w-AlN, interstitial molybdenum atom (Mo(i)), neutral, defect concentration 1 × 10²⁰ cm⁻³ / PBEsol (partly with r2SCAN force constants) + T-matrix and Boltzmann transport (remark: the same calculation in r2SCAN missed its lab check; from a small supercell, whose images affect the defect strongly) / mean defect-induced phonon scattering rate at 2 THz 2.2 ns⁻¹ / mean defect-induced phonon scattering rate at 3 THz 13 ns⁻¹ / mean defect-induced phonon scattering rate at 4 THz 47 ns⁻¹ / mean defect-induced phonon scattering rate at 6 THz 180 ns⁻¹ / mean defect-induced phonon scattering rate at 8 THz 180 ns⁻¹ / mean defect-induced phonon scattering rate at 12 THz 210 ns⁻¹
wurtzite GaN (P6_3mc), substitutional phosphorus on the gallium site (P(Ga)), q = +2, n_def = 1 × 10²⁰ cm⁻³, no scattering by free carriers / HSE06 (partly with r2SCAN force constants) + T-matrix and Boltzmann transport (remark: the same calculation in r2SCAN missed its lab check on dopants that give free carriers; the defect's scattering is probably a little low) / mean defect-induced phonon scattering rate at 1 THz 0.022 ns⁻¹ / mean defect-induced phonon scattering rate at 1.5 THz 0.12 ns⁻¹ / mean defect-induced phonon scattering rate at 2 THz 0.42 ns⁻¹ / mean defect-induced phonon scattering rate at 3 THz 2.7 ns⁻¹ / mean defect-induced phonon scattering rate at 4 THz 15 ns⁻¹ / mean defect-induced phonon scattering rate at 6 THz 79 ns⁻¹
alpha-Al2O3 (R-3c), substitutional chromium on the aluminum site (Cr(Al)), neutral charge state, spin moment 3 μB, defect density 1×10²⁰ cm⁻³ / PBEsol (partly with r2SCAN force constants) + T-matrix and Boltzmann transport (remark: the same calculation in r2SCAN missed its lab check; leaves out scattering by the defect's spin or reorientation) / mean defect-induced phonon scattering rate at 2 THz 0.14 ns⁻¹ / mean defect-induced phonon scattering rate at 3 THz 0.75 ns⁻¹ / mean defect-induced phonon scattering rate at 4 THz 2.6 ns⁻¹ / mean defect-induced phonon scattering rate at 6 THz 22 ns⁻¹ / mean defect-induced phonon scattering rate at 8 THz 39 ns⁻¹ / mean defect-induced phonon scattering rate at 12 THz 42 ns⁻¹
zinc-blende GaSb, substitutional boron on the antimony site (B(Sb)), q = -2, n_def = 1 × 10²⁰ cm⁻³, no scattering by free carriers / HSE06 (partly with r2SCAN force constants) + T-matrix and Boltzmann transport (remark: the same calculation in r2SCAN missed its lab check on dopants that give free carriers; the defect's scattering is probably a little low) / mean defect-induced phonon scattering rate at 0.5 THz 0.048 ns⁻¹ / mean defect-induced phonon scattering rate at 1 THz 0.89 ns⁻¹ / mean defect-induced phonon scattering rate at 1.5 THz 12 ns⁻¹ / mean defect-induced phonon scattering rate at 2 THz 57 ns⁻¹ / mean defect-induced phonon scattering rate at 3 THz 150 ns⁻¹
zinc indium gallium oxide (ZnInGaO4) (R3m), substitutional cobalt on the indium site (Co(In)), ordered cell, neutral defect density 1e20 cm⁻³ / HSE06 (partly with r2SCAN force constants) + T-matrix and Boltzmann transport (remark: the same calculation in r2SCAN missed its lab check; the real, disordered material conducts heat much less well) / mean defect-induced phonon scattering rate at 0.5 THz 0.0081 ns⁻¹ / mean defect-induced phonon scattering rate at 1 THz 0.13 ns⁻¹ / mean defect-induced phonon scattering rate at 1.5 THz 0.65 ns⁻¹ / mean defect-induced phonon scattering rate at 2 THz 1.8 ns⁻¹ / mean defect-induced phonon scattering rate at 3 THz 32 ns⁻¹ / mean defect-induced phonon scattering rate at 4 THz 30 ns⁻¹
diamond cubic Si, substitutional tungsten (W(Si)), neutral charge state, spin moment 2 μB, defect density 1×10²⁰ cm⁻³ / r2SCAN + T-matrix and Boltzmann transport (remark: this method missed its lab check; leaves out scattering by the defect's spin or reorientation) / mean defect-induced phonon scattering rate at 1 THz 1.3 ns⁻¹ / mean defect-induced phonon scattering rate at 1.5 THz 14 ns⁻¹ / mean defect-induced phonon scattering rate at 2 THz 330 ns⁻¹ / mean defect-induced phonon scattering rate at 3 THz 89 ns⁻¹ / mean defect-induced phonon scattering rate at 4 THz 150 ns⁻¹ / mean defect-induced phonon scattering rate at 6 THz 110 ns⁻¹
3C-SiC, substitutional nitrogen on the carbon site (N(C)), q = +1, n_def = 1 × 10²⁰ cm⁻³, no scattering by free carriers / PBEsol (partly with r2SCAN force constants) + T-matrix and Boltzmann transport (remark: the same calculation in r2SCAN missed its lab check on dopants that give free carriers; the defect's scattering is probably a little low; the change in the bonds probably reaches beyond the atoms calculated) / mean defect-induced phonon scattering rate at 2 THz 0.0017 ns⁻¹ / mean defect-induced phonon scattering rate at 3 THz 0.0095 ns⁻¹ / mean defect-induced phonon scattering rate at 4 THz 0.036 ns⁻¹ / mean defect-induced phonon scattering rate at 6 THz 0.31 ns⁻¹ / mean defect-induced phonon scattering rate at 8 THz 1.8 ns⁻¹ / mean defect-induced phonon scattering rate at 12 THz 7.4 ns⁻¹
BN (F-43m), interstitial As, charge -1, no free-carrier scattering, 1e20 defects/cm³ / r2SCAN + T-matrix and Boltzmann transport (remark: this method missed its lab check on dopants that give free carriers; the defect's scattering is probably a little low) / mean defect-induced phonon scattering rate at 3 THz 1.2 ns⁻¹ / mean defect-induced phonon scattering rate at 4 THz 4.6 ns⁻¹ / mean defect-induced phonon scattering rate at 6 THz 52 ns⁻¹ / mean defect-induced phonon scattering rate at 8 THz 500 ns⁻¹ / mean defect-induced phonon scattering rate at 12 THz 220 ns⁻¹ / mean defect-induced phonon scattering rate at 16 THz 200 ns⁻¹
wurtzite ZnO (P6_3mc), interstitial fluorine atom (F(i)), q = -1, n_def = 1 × 10²⁰ cm⁻³, no scattering by free carriers / PBEsol (partly with r2SCAN force constants) + T-matrix and Boltzmann transport (remark: the same calculation in r2SCAN missed its lab check on dopants that give free carriers; the defect's scattering is probably a little low) / mean defect-induced phonon scattering rate at 1.5 THz 2.3 ns⁻¹ / mean defect-induced phonon scattering rate at 2 THz 7.0 ns⁻¹ / mean defect-induced phonon scattering rate at 3 THz 42 ns⁻¹ / mean defect-induced phonon scattering rate at 4 THz 56 ns⁻¹
cubic diamond (C), substitutional potassium (K(C)), defect charge +1, spin moment 2 μB, concentration 1·10²⁰ cm⁻³, neglecting scattering by free electrons and holes / r2SCAN + T-matrix and Boltzmann transport (remark: this method missed its lab check on dopants that give free carriers; leaves out scattering by the defect's spin or reorientation) / mean defect-induced phonon scattering rate at 4 THz 1.3 ns⁻¹ / mean defect-induced phonon scattering rate at 6 THz 16 ns⁻¹ / mean defect-induced phonon scattering rate at 8 THz 370 ns⁻¹ / mean defect-induced phonon scattering rate at 12 THz 88 ns⁻¹ / mean defect-induced phonon scattering rate at 16 THz 140 ns⁻¹ / mean defect-induced phonon scattering rate at 24 THz 140 ns⁻¹
cubic BAs (F-43m), P on B's site, charge +1, 1 unpaired electron, no free-carrier scattering, 1e20 defects/cm³ / HSE06 (partly with r2SCAN force constants) + T-matrix and Boltzmann transport (remark: the same calculation in r2SCAN missed its lab check on dopants that give free carriers; leaves out scattering by the defect's spin or reorientation; rough, as its electronic state depends on the k-points) / mean defect-induced phonon scattering rate at 1.5 THz 5.8 ns⁻¹ / mean defect-induced phonon scattering rate at 2 THz 55 ns⁻¹ / mean defect-induced phonon scattering rate at 3 THz 160 ns⁻¹ / mean defect-induced phonon scattering rate at 4 THz 72 ns⁻¹ / mean defect-induced phonon scattering rate at 6 THz 57 ns⁻¹ / mean defect-induced phonon scattering rate at 8 THz 56 ns⁻¹
beta-Si3N4, substitutional antimony on the silicon site (Sb(Si)), q = +1, n_def = 1 × 10²⁰ cm⁻³, no scattering by free carriers / r2SCAN + T-matrix and Boltzmann transport (remark: this method missed its lab check on dopants that give free carriers; the defect's scattering is probably a little low; this method makes the pure crystal's conductivity far too high) / mean defect-induced phonon scattering rate at 2 THz 3.1 ns⁻¹ / mean defect-induced phonon scattering rate at 3 THz 54 ns⁻¹ / mean defect-induced phonon scattering rate at 4 THz 300 ns⁻¹ / mean defect-induced phonon scattering rate at 6 THz 140 ns⁻¹ / mean defect-induced phonon scattering rate at 8 THz 130 ns⁻¹ / mean defect-induced phonon scattering rate at 12 THz 120 ns⁻¹
zinc-blende GaP (F-43m), Y on Ga's site, neutral, 1e20 defects/cm³ / HSE06 (partly with r2SCAN force constants) + T-matrix and Boltzmann transport (remark: the same calculation in r2SCAN missed its lab check; from a small supercell, whose images affect the defect strongly) / mean defect-induced phonon scattering rate at 0.5 THz 0.054 ns⁻¹ / mean defect-induced phonon scattering rate at 1 THz 1.2 ns⁻¹ / mean defect-induced phonon scattering rate at 1.5 THz 16 ns⁻¹ / mean defect-induced phonon scattering rate at 2 THz 230 ns⁻¹ / mean defect-induced phonon scattering rate at 3 THz 79 ns⁻¹
rock-salt MgO, substitutional copper on the magnesium site (Cu(Mg)), q = -1, n_def = 1 × 10²⁰ cm⁻³, no scattering by free carriers / PBEsol (partly with r2SCAN force constants) + T-matrix and Boltzmann transport (remark: the same calculation in r2SCAN missed its lab check on dopants that give free carriers; the defect's scattering is probably a little low) / mean defect-induced phonon scattering rate at 2 THz 2.9 ns⁻¹ / mean defect-induced phonon scattering rate at 3 THz 280 ns⁻¹ / mean defect-induced phonon scattering rate at 4 THz 20 ns⁻¹ / mean defect-induced phonon scattering rate at 6 THz 32 ns⁻¹ / mean defect-induced phonon scattering rate at 8 THz 80 ns⁻¹ / mean defect-induced phonon scattering rate at 12 THz 100 ns⁻¹
zinc-blende BP, substitutional chromium on the boron site (Cr(B)), neutral charge state, spin moment 3 μB, defect density 1×10²⁰ cm⁻³ / r2SCAN + T-matrix and Boltzmann transport (remark: this method missed its lab check; leaves out scattering by the defect's spin or reorientation; rough, as its electronic state depends on the k-points) / mean defect-induced phonon scattering rate at 1.5 THz 7.9 ns⁻¹ / mean defect-induced phonon scattering rate at 2 THz 300 ns⁻¹ / mean defect-induced phonon scattering rate at 3 THz 59 ns⁻¹ / mean defect-induced phonon scattering rate at 4 THz 92 ns⁻¹ / mean defect-induced phonon scattering rate at 6 THz 160 ns⁻¹ / mean defect-induced phonon scattering rate at 8 THz 170 ns⁻¹
wurtzite BeO (P63mc), As on O's site, charge -1, no free-carrier scattering, 1e20 defects/cm³ / r2SCAN + T-matrix and Boltzmann transport (remark: this method missed its lab check on dopants that give free carriers; the defect's scattering is probably a little low; the change in the bonds probably reaches beyond the atoms calculated) / mean defect-induced phonon scattering rate at 3 THz 6.2 ns⁻¹ / mean defect-induced phonon scattering rate at 4 THz 47 ns⁻¹ / mean defect-induced phonon scattering rate at 6 THz 340 ns⁻¹ / mean defect-induced phonon scattering rate at 8 THz 130 ns⁻¹ / mean defect-induced phonon scattering rate at 12 THz 140 ns⁻¹ / mean defect-induced phonon scattering rate at 16 THz 170 ns⁻¹
ZB InP, substitutional tellurium on the phosphorus site (Te(P)), q = +1, n_def = 1 × 10²⁰ cm⁻³, no scattering by free carriers / PBEsol (partly with r2SCAN force constants) + T-matrix and Boltzmann transport (remark: the same calculation in r2SCAN missed its lab check on dopants that give free carriers; the defect's scattering is probably a little low) / mean defect-induced phonon scattering rate at 0.5 THz 0.064 ns⁻¹ / mean defect-induced phonon scattering rate at 1 THz 3.2 ns⁻¹ / mean defect-induced phonon scattering rate at 1.5 THz 72 ns⁻¹ / mean defect-induced phonon scattering rate at 2 THz 29 ns⁻¹ / mean defect-induced phonon scattering rate at 3 THz 5.0 ns⁻¹
α-Ge, substitutional magnesium (Mg(Ge)), q = -2, n_def = 1 × 10²⁰ cm⁻³, no scattering by free carriers / HSE06 (partly with r2SCAN force constants) + T-matrix and Boltzmann transport (remark: the same calculation in r2SCAN missed its lab check on dopants that give free carriers) / mean defect-induced phonon scattering rate at 0.5 THz 0.090 ns⁻¹ / mean defect-induced phonon scattering rate at 1 THz 1.8 ns⁻¹ / mean defect-induced phonon scattering rate at 1.5 THz 17 ns⁻¹ / mean defect-induced phonon scattering rate at 2 THz 140 ns⁻¹ / mean defect-induced phonon scattering rate at 3 THz 59 ns⁻¹ / mean defect-induced phonon scattering rate at 4 THz 14 ns⁻¹
α-Ga2O3, substitutional boron on the gallium site (B(Ga)), neutral, B relaxed off-center, defect concentration 1 × 10²⁰ cm⁻³ / r2SCAN + T-matrix and Boltzmann transport (remark: this method missed its lab check; the change in the bonds probably reaches beyond the atoms calculated) / mean defect-induced phonon scattering rate at 1.5 THz 2.5 ns⁻¹ / mean defect-induced phonon scattering rate at 2 THz 9.0 ns⁻¹ / mean defect-induced phonon scattering rate at 3 THz 92 ns⁻¹ / mean defect-induced phonon scattering rate at 4 THz 110 ns⁻¹ / mean defect-induced phonon scattering rate at 6 THz 120 ns⁻¹ / mean defect-induced phonon scattering rate at 8 THz 140 ns⁻¹
zinc-blende GeSi (F-43m), substitutional nitrogen on the germanium site (N(Ge)), host modeled as ordered, neutral charge state, 2S = 1, N in a relaxed off-center position, 1E20 defects/cc / HSE06 (partly with r2SCAN force constants) + T-matrix and Boltzmann transport (remark: the same calculation in r2SCAN missed its lab check; leaves out scattering by the defect's spin or reorientation; from a small supercell, whose images affect the defect strongly; the real, disordered material conducts heat much less well) / mean defect-induced phonon scattering rate at 0.5 THz 0.030 ns⁻¹ / mean defect-induced phonon scattering rate at 1 THz 0.51 ns⁻¹ / mean defect-induced phonon scattering rate at 1.5 THz 3.2 ns⁻¹ / mean defect-induced phonon scattering rate at 2 THz 17 ns⁻¹ / mean defect-induced phonon scattering rate at 3 THz 64 ns⁻¹ / mean defect-induced phonon scattering rate at 4 THz 110 ns⁻¹
rutile SnO2 (P42/mnm), C on O's site, charge +4, C relaxed off the site, like an interstitial beside a vacancy, no free-carrier scattering, 1e20 defects/cm³ / HSE06 (partly with r2SCAN force constants) + T-matrix and Boltzmann transport (remark: the same calculation in r2SCAN missed its lab check on dopants that give free carriers; the defect's scattering is probably a little low; rough, as a distortion around the defect is nearly unstable) / mean defect-induced phonon scattering rate at 1.5 THz 36 ns⁻¹ / mean defect-induced phonon scattering rate at 2 THz 220 ns⁻¹ / mean defect-induced phonon scattering rate at 3 THz 230 ns⁻¹ / mean defect-induced phonon scattering rate at 4 THz 170 ns⁻¹ / mean defect-induced phonon scattering rate at 6 THz 200 ns⁻¹ / mean defect-induced phonon scattering rate at 8 THz 190 ns⁻¹
zinc-blende InAs, substitutional boron on the arsenic site (B(As)), q = -2, n_def = 1 × 10²⁰ cm⁻³, no scattering by free carriers / r2SCAN + T-matrix and Boltzmann transport (remark: this method missed its lab check on dopants that give free carriers; the defect's scattering is probably a little low; the host's gap nearly or wholly closes in this functional) / mean defect-induced phonon scattering rate at 0.5 THz 0.046 ns⁻¹ / mean defect-induced phonon scattering rate at 1 THz 1.2 ns⁻¹ / mean defect-induced phonon scattering rate at 1.5 THz 22 ns⁻¹ / mean defect-induced phonon scattering rate at 2 THz 66 ns⁻¹
bixbyite In2O3 (Ia-3), substitutional phosphorus on the oxygen site (P(O)), q = +5, P relaxed into a vacancy–P_i-like complex, phonon–electron scattering omitted, n_def = 1 × 10^20 cm^-3 / HSE06 (partly with r2SCAN force constants) + T-matrix and Boltzmann transport (remark: the same calculation in r2SCAN missed its lab check on dopants that give free carriers; the defect's scattering is probably a little low; rough, as an atom is too loosely held to be harmonic) / mean defect-induced phonon scattering rate at 0.5 THz 2.6 ns⁻¹ / mean defect-induced phonon scattering rate at 1 THz 240 ns⁻¹ / mean defect-induced phonon scattering rate at 1.5 THz 240 ns⁻¹ / mean defect-induced phonon scattering rate at 2 THz 150 ns⁻¹ / mean defect-induced phonon scattering rate at 3 THz 210 ns⁻¹ / mean defect-induced phonon scattering rate at 4 THz 180 ns⁻¹
zinc-blende AlSb, substitutional arsenic on the aluminum site (As(Al)), neutral, defect concentration 1 × 10²⁰ cm⁻³ / HSE06 (partly with r2SCAN force constants) + T-matrix and Boltzmann transport (remark: the same calculation in r2SCAN missed its lab check; from a small supercell, whose images affect the defect strongly) / mean defect-induced phonon scattering rate at 0.5 THz 0.46 ns⁻¹ / mean defect-induced phonon scattering rate at 1 THz 17 ns⁻¹ / mean defect-induced phonon scattering rate at 1.5 THz 180 ns⁻¹ / mean defect-induced phonon scattering rate at 2 THz 82 ns⁻¹ / mean defect-induced phonon scattering rate at 3 THz 49 ns⁻¹
tetragonal GeO2, substitutional carbon on the oxygen site (C(O)), neutral, defect concentration 1 × 10²⁰ cm⁻³ / r2SCAN + T-matrix and Boltzmann transport (remark: this method missed its lab check; the change in the bonds probably reaches beyond the atoms calculated) / mean defect-induced phonon scattering rate at 1.5 THz 0.29 ns⁻¹ / mean defect-induced phonon scattering rate at 2 THz 0.95 ns⁻¹ / mean defect-induced phonon scattering rate at 3 THz 6.7 ns⁻¹ / mean defect-induced phonon scattering rate at 4 THz 42 ns⁻¹ / mean defect-induced phonon scattering rate at 6 THz 49 ns⁻¹ / mean defect-induced phonon scattering rate at 8 THz 30 ns⁻¹
B3 AlAs, substitutional gallium on the aluminum site (Ga(Al)), neutral, defect concentration 1 × 10²⁰ cm⁻³ / PBEsol (partly with r2SCAN force constants) + T-matrix and Boltzmann transport (remark: the same calculation in r2SCAN missed its lab check) / mean defect-induced phonon scattering rate at 0.5 THz 0.0069 ns⁻¹ / mean defect-induced phonon scattering rate at 1 THz 0.15 ns⁻¹ / mean defect-induced phonon scattering rate at 1.5 THz 1.3 ns⁻¹ / mean defect-induced phonon scattering rate at 2 THz 14 ns⁻¹ / mean defect-induced phonon scattering rate at 3 THz 19 ns⁻¹ / mean defect-induced phonon scattering rate at 4 THz 13 ns⁻¹